{"formula": "ZrNiSi", "sg": "P-62m", "xc": "DFT (PBEsol)", "E_form [eV per atom]": -0.91}
{"formula": "Cu2HgSiTe4", "sg": "Pmn2_1, #31", "xc": "SOGGA", "calculated electronic band gap [eV]": 0.17}